DFT results

* amorphous In-Ga-Zn oxide (In:Ga:Zn = 1:2:1), O atom (bonded to 2 In and 1 Ga at 1.84 to 2.32 Å), defect-free, quenched sample 6: LAK on r2SCAN geometries (remark: such values missed their lab check; a learned potential made the glass) ¹⁷O C_Q 4.87 MHz
* amorphous Ga-Zn-O with Ga:Zn = 1:1, O atom (bonded to 1 Ga and 3 Zn; 3.69 Å from the defect) at interstitial H (charge +1; as a hydroxyl; nearest metals Zn at 2.4 Å, Zn at 2.4 Å, Zn at 2.6 Å, Ga at 2.7 Å and Zn at 2.7 Å): HSE06 on r2SCAN geometries (remark: such values missed their lab check; a learned potential made the glass; includes a lasting rearrangement of the glass) ¹⁷O C_Q -3.32 MHz
* a-InGaZnO (In:Ga:Zn = 2:1:3), O atom (bonded to 2 In and 2 Zn; 2.45 Å from the defect) at an O vacancy (charge +2; the missing O was bonded to 3 In and 1 Zn; nearest metals In at 2.3 Å, In at 2.3 Å, In at 2.4 Å, Zn at 2.8 Å and Zn at 3.3 Å): DFT-r2SCAN (remark: such values missed their lab check; a learned potential made the glass) ¹⁷O C_Q -3.11 MHz, asymmetry parameter η of the electric field gradient tensor 0.89
* amorphous In-Zn-O with In:Zn = 2:1, O atom (bonded to 2 In and 2 Zn; 2.86 Å from the defect) at an O vacancy (charge +2; the missing O was bonded to 1 In and 3 Zn; nearest metals Zn at 1.8 Å, Zn at 2.0 Å, In at 2.7 Å, Zn at 2.7 Å and In at 3.3 Å): HSE06 on r2SCAN geometries (remark: such values missed their lab check; a learned potential made the glass) ¹⁷O C_Q 3.11 MHz
* a-InGaZnO (In:Ga:Zn = 1:4:1), O atom (bonded to 3 Ga at 1.82 to 1.99 Å), pristine, quenched model 7: LAK on r2SCAN geometries (remark: such values missed their lab check; a learned potential made the glass) ¹⁷O C_Q 3.71 MHz
* amorphous In-Ga oxide (In:Ga = 1:5), O atom (bonded to 1 In and 2 Ga; 2.62 Å from the defect) at an O vacancy holding two H (charge 0; as two H on metals; the missing O was bonded to 1 In and 2 Ga; nearest metals Ga at 1.6 Å, Ga at 2.1 Å, In at 2.4 Å, Ga at 3.2 Å and Ga at 3.6 Å): LAK on r2SCAN geometries (remark: such values missed their lab check; a learned potential made the glass) ¹⁷O C_Q 4.38 MHz
* amorphous Ga-Zn-O with Ga:Zn = 2:1, O atom (bonded to 2 Ga and 2 Zn; 3.28 Å from the defect) at interstitial H (charge -1; as H on metal; nearest metals Zn at 1.6 Å, Ga at 1.9 Å, Ga at 2.9 Å, Ga at 2.9 Å and Ga at 3.0 Å): DFT-r2SCAN (remark: such values missed their lab check; a learned potential made the glass; usually not the lowest form at this charge) ¹⁷O C_Q 1.88 MHz, asymmetry parameter η of the electric field gradient tensor 0.79
* amorphous In-Zn oxide (In:Zn = 5:1), O atom (bonded to 2 In and 1 Zn; to 3 In and 1 Zn without the defect; 2.89 Å from the defect) at an O vacancy holding two H (charge 0; as two H on metals; the missing O was bonded to 2 In and 1 Zn; nearest metals Zn at 2.0 Å, In at 2.2 Å, In at 2.5 Å, Zn at 2.7 Å and In at 3.5 Å): DFT-r2SCAN (remark: such values missed their lab check; a learned potential made the glass; includes a lasting rearrangement of the glass) ¹⁷O C_Q 3.78 MHz, asymmetry parameter η of the electric field gradient tensor 0.82
* a-InGaZnO (In:Ga:Zn = 10:1:1), O atom (bonded to 3 In; 3.90 Å from the defect) at interstitial H (charge -1; as a hydroxyl; nearest metals In at 2.5 Å, In at 2.6 Å, In at 2.7 Å, In at 2.7 Å and In at 3.0 Å): DFT-r2SCAN (remark: such values missed their lab check; a learned potential made the glass; it may ionize in a larger cell; metals trap two of the electrons, and in HSE06 such forms are almost never as stable as charge +1; includes a lasting rearrangement of the glass) ¹⁷O C_Q 5.17 MHz, asymmetry parameter η of the electric field gradient tensor 0.66
* amorphous Ga-Zn-O with Ga:Zn = 1:2, O atom (bonded to 1 Ga and 3 Zn; 2.91 Å from the defect) at an O vacancy with one H 2.1 Å away (charge +1; as H on metal; the missing O was bonded to 3 Ga; the metals nearest to the vacant site are Ga at 1.9 Å, Ga at 2.2 Å, Ga at 2.4 Å, Zn at 2.6 Å and Zn at 2.7 Å): HSE06 on r2SCAN geometries (remark: such values missed their lab check; a learned potential made the glass) ¹⁷O C_Q -3.25 MHz
* amorphous In-Ga-O with In:Ga = 1:1, O atom (bonded to 3 In and 1 Ga; 2.87 Å from the defect) at an O vacancy holding one H (charge +1; as H on metal; the missing O was bonded to 1 In and 2 Ga; nearest metals Ga at 1.6 Å, In at 2.2 Å, Ga at 2.8 Å, In at 3.4 Å and Ga at 3.6 Å): DFT-r2SCAN (remark: such values missed their lab check; a learned potential made the glass; includes a lasting rearrangement of the glass) ¹⁷O C_Q -2.99 MHz, asymmetry parameter η of the electric field gradient tensor 0.85
* amorphous Ga2O3, O atom (bonded to 3 Ga; 3.63 Å from the defect) at an O vacancy holding two H (charge +2; as one H on metal and a hydroxyl; the missing O was bonded to 3 Ga; nearest metals Ga at 1.9 Å, Ga at 2.3 Å, Ga at 2.5 Å, Ga at 2.7 Å and Ga at 2.9 Å): HSE06 on r2SCAN geometries (remark: such values missed their lab check; a learned potential made the glass) ¹⁷O C_Q 6.08 MHz